r2SCAN gives O migration along the Σ9 (114)[1-10] symmetrical tilt grain boundary in fcc Cu (remark: this method missed its lab check) a segregation energy from the energetically most favorable site in bulk copper (negative if exothermic) of -0.69 eV.